Calculated properties

At the DFT (r2SCAN) level, cubic Laves phase Rh2Pu shows a mean imaginary part of the interband dielectric function from 800 to 2500 nm of 64.

According to DFT (r2SCAN), AuLiK3O4 in C2/c has an Au-site V_zz of 41.0 ×10²¹ V/m² and an Au-site field-gradient asymmetry parameter of 0.18.

According to hybrid DFT (HSE06), RhMgAsO6 in P-31c has a computed lowest direct bandgap of 1.07 eV.

According to DFT (r2SCAN), BaLaZnNbO6 in P1 has a Zn a-axis RMS displacement at 298 K of 0.078 angstrom, a root-mean-square displacement of zinc atoms along b at 298 K of 0.080 angstrom, an rms displacement of Zn along c at 298 K of 0.080 angstrom, a Nb a-axis RMS displacement at 298 K of 0.062 angstrom, a root-mean-square displacement of niobium atoms along b at 298 K of 0.063 angstrom and an rms displacement of Nb along c at 298 K of 0.063 angstrom.

At the DFT (r2SCAN) level, CrAl2S4 in I-4 shows a 1D u_rms(Al) at 0 K of 0.053 angstrom, a 1D u_rms(Cr) at 0 K of 0.054 angstrom and a 1D u_rms(S) at 0 K of 0.055 angstrom.

At the r2SCAN shifted to the HSE06 gap level, VCr3Na4Se8 in R-3m shows an optical absorption edge at 10 μm⁻¹ (direct transitions only) of 1.73 eV.

At the DFT (r2SCAN) level, HfC on InGaAs2(001) shows a specific interface energy γ_i of 0.60 J/m^2.

At the r2SCAN with HSE06 band edges level, Hf-site Zr in rutile hafnium oxide in P42/mnm (remark: further charges may be stable) shows a (0/2−) charge transition level above the VBM of 5.25 eV, a (0/2−) charge transition level below the CBM of 0.39 eV and a (2−/4−) charge transition level below the CBM of 0.25 eV.

At the DFT (r2SCAN) level, Cu2La2Ge in C2/m shows an electronic density of states at the Fermi level N(E_F) of 0.56 per eV per atom and a γ_band of 6.60 mJ/(mol K²).

At the r2SCAN + SOC level, PdNi6Mo in P4/mmm shows a magnetocrystalline anisotropy K of 0.25 MJ/m³ and a MAE of 0.14 meV per magnetic atom.

At the DFT (r2SCAN) level, Pt2V3Ta3 in R32 shows a Pt-site V_zz of 0.71 ×10²¹ V/m² and a Pt-site field-gradient asymmetry parameter of 0.39.

At the DFT (r2SCAN) level, IrZr2 in I4/mcm shows an Ir quadrupolar coupling magnitude of 305 MHz and a highest-frequency Ir NQR line of 153 MHz.